DFT results

## LiAgZn4Al2O8 (space group Pm)
r2SCAN results
shear modulus of elasticity: 43 GPa
tensile modulus: 115 GPa